Computed values

Task: estimate the optB88-vdW//rev-vdW-DF2 result for the splitting of adsorbed SiBr3I into adsorbed SiBr2I and one bromine adatom on the silicon-terminated (210) face of HfSi (axis lengths b < c < a) (remark: the same calculation in rev-vdW-DF2 missed its lab check; an adsorbate has partly split; a pose with a barely broken bond is lower; a lower path, on which other bonds change too, may exist; the barrier may be too low, as DFT didn't follow the whole path; it probably has a faster way to split).
Answer: intrinsic activation energy of the surface step, from the adsorbed reactant 0.25 eV

Task: estimate the rev-vdW-DF2 result for the Ru(acac)2(CO)2* → Ru(CH3C(O)CHC(CH2)O)(acac)(CO)2* + H* step on Ru(0001) with 5.0 CH3 per 100 Å² preadsorbed (1.59 nm² cell, acac: acetylacetonate) (remark: this method missed its lab check on clean surfaces' barriers; any barrier to entering the layer is left out).
Answer: saddle-point energy with respect to the gaseous reactant -1.36 eV

Task: estimate the r2SCAN+rVV10 result for one neon atom on suspended monolayer 1H-MoSe2 with a single top-side selenium vacancy (remark: r2SCAN+rVV10 missed its lab check on the few such cases measured; bonds of the sheet break open; new bonds form within the sheet).
Answer: energy at the translocation transition state relative to the isolated gas species and membrane 6.23 eV, transition-state energy above the upper-side physisorption well for passing through the sheet 6.31 eV and barrier from the energy minimum inside the pore to the highest point along the translocation pathway 3.97 eV

Task: estimate the HISS result for a Hf–C defect pair (Hf_Si–C_Si) in beta-silicon nitride (overall spin moment 1 μB when the defect charge is +1, 0 μB when it is 0, metastable arrangement when it is 0) (remark: such values missed their lab check).
Answer: vertical emission energy for radiative capture of an electron by the defect in charge state +1 3.96 eV, E_opt (vertical), electron photoionization to the conduction band from charge 0 6.09 eV, vertical emission energy for radiative capture of a hole by the defect in charge state 0 0.53 eV and Franck-Condon photoionization energy for hole release from charge +1 2.66 eV

Q: What does PBEsol on r2SCAN+rVV10 geometries give for a shorted Hf0.5Zr0.5O2-based FeCAP (Pca21 phase, (111) orientation) with Pt(111) electrodes (6 cation planes thick, ordered alloy, fcc Pt strained to fit the film, abrupt single-domain model, polarization counted from cubic fluorite, with 1/2 O added and 1/2 H added for each outermost cation at its top interface, polarized toward the top interface) (remark: not checked against measurements; an electrode reconstructed; an electrode reconstructed in the reference capacitor)?
A: The ΔΦ_Bn (top interface, vs. stoichiometric interface) is 0.35 eV.

Task: estimate the r2SCAN with half a core hole result for an O atom (neighbours Zn at 1.82 Å (which has 3 O), Zn at 1.98 Å (4 O), Zn at 2.03 Å (4 O), Zn at 2.03 Å (4 O); 3.03 Å from the defect) at an O vacancy (charge +2; the missing O was bonded to 5 Zn; nearest metals Zn at 2.3 Å, Zn at 2.3 Å, Zn at 2.4 Å, Zn at 2.6 Å and Zn at 2.7 Å) in amorphous Ga-Zn-O with Ga:Zn = 1:5 (remark: such values missed their lab check; a learned potential made the glass; includes a lasting rearrangement of the glass).
Answer: O K-edge XAS onset shift vs. the same atom in the defect-free structure 0.08 eV and centre-of-gravity shift of the O K-edge absorption spectrum with respect to the same atom in the defect-free cell 0.29 eV

Q: What does PBEsol on HSE06 geometries give for a vacancy–Ga defect pair (Va_O–Ga_Hf) in HZO (No. 7) (polar orthorhombic phase, Hf and Zr in alternate (001) planes, charge 0, spin 1/2, on the O site with 2 Hf and 1 Zr at a mean 2.11 Å, about C1 symmetry, nucleus: Zr with 6 O at 2.01 to 2.19 Å, 3.98 Å from the atom with the most spin) (remark: this charge is never the stable one; the isotropic part is numerically unsure by about 3 MHz; the isotropic part lacks core polarization)?
A: The ⁹¹Zr isotropic hyperfine coupling constant is -21.5 MHz.

Task: estimate the r2SCAN on r2SCAN+rVV10 geometries result for a C atom (in C9H24HfN3; bonded to 2 H, N and C; one of 3 alike) of the adsorbed product of the step Hf(NEtMe)4 → Hf(NEtMe)3* + NEtMe* on low-quartz SiO2(0001), bare, siloxane-terminated (coverage = 0.70/nm2) (remark: the product may have lower forms).
Answer: ground-state Bader charge of C 0.41 e, Q_Bader of C (final state, incl. core-hole charge) -0.74 e, Bader electrons gained by the adsorbate upon core-hole creation (overestimates the charge transfer) 0.08 and initial-state C 1s CLS range over like atoms (max − min) 0.29 eV

Task: estimate the transition-state theory on PBEsol result for a lone rhodium adatom at an A step on Rh(111) whose edge has zinc in every second site (remark: the same calculation in r2SCAN+rVV10 missed its lab check on barriers; the added element's arrangement is assumed; the prefactor is assumed, and may be tenfold off; only a scale, as the barrier is under 3 kT).
Answer: terrace hopping rate per path at 400 °C 3.8e+11 s⁻¹

Task: estimate the r2SCAN+rVV10//rev-vdW-DF2 result for Ni(Me-amd)2 adsorbed on Al-terminated NiAl(100) (Me-amd: N,N'-dimethylacetamidinate) (remark: the same calculation in rev-vdW-DF2 missed its lab check on binding energies; some starts fell apart, so it may be short-lived).
Answer: harmonic-oscillator adsorption free energy at 10 Pa, 200 °C -4.79 eV, harmonic-oscillator adsorption free energy at 10 Pa, 300 °C -4.39 eV and harmonic-oscillator adsorption free energy at 10 Pa, 400 °C -4.00 eV

Q: What does DD-r2SCAN give for a vacancy–Al defect pair (Va_O–Al_Ga) in monoclinic gallia (6 O around the Ga site (mean 2.00 Å) and 3 Ga around the O site (mean 1.87 Å), M = 1 μ_B for charge +1, 0 μ_B for charge 0, charge +1 in its metastable form) (remark: one charge is never the lowest (negative U); the pair isn't bound at some charges; such values missed their lab check)?
A: The emission bandwidth at 0 K for electron capture by a center of charge +1 is 0.55 eV.

Q: What does PBEsol on HSE06 geometries give for N on O's site next to Sc on Hf's site in HfO2 (Pca21) (charge +1, spin 1/2, on the O site with 3 Hf at a mean 2.10 Å, about C1 symmetry, nucleus: Sc with 6 O at 1.99 to 2.27 Å and 1 N at 2.08 Å, part of the defect, 2.08 Å from the atom with the most spin) (remark: transition-metal guests' couplings missed their lab check; the electron may be partly the host's own)?
A: The scandium-45 isotropic hyperfine constant is -7.30 MHz and the ⁴⁵Sc dipolar hyperfine coupling constant T (A_∥ = a_iso + 2T) is 3.72 MHz.